RuPtNi2Al4 in P4mm; optB88-vdW; near-Fermi-level density of states (DOS, window half-width ≈ 0.4 eV): 0.395 states/eV per atom